First-principles data

diamond cubic Si (Fd-3m), Sc on Si's site, charge -1 / r²SCAN (remark: its structure depends on the supercell's size) / Sc–Si distance to the 4 nearest Si neighbors 2.60 Å / force constant k of the Sc–Si stretch (4 nearest Si atoms) 7.5 eV/Å²